First-principles data

crystal & system & expt. & method & total magnetic moment per atom [Bohr magnetons per atom] \\
\hline
L21 FeCo$_{2}$Ge & +1.6% [111] uniaxial strain, lateral dimensions fixed & unstrained FeCo2Ge (Heusler, Fm-3m): saturation moment per atom = 1.48 μB & DFT-LDA & 1.32 \\